DFT results

formula	case	functional	shortest O–Co bond length between adsorbate and surface [Å]	largest Co-C bond length inside the adsorbate [Å]	largest C-O bond length inside the adsorbate [Å]	internal Co-N bond length of the adsorbate [Å]	internal N-O bond length of the adsorbate [Å]
Co(CO)$_{3}$(NO)(ads) on (Al,Co)-terminated CoAl(110) with H preadsorbed at 4.4 nm⁻²	0.91 nm² cell	rev-vdW-DF2	2.12	2.16	1.18	1.87	1.54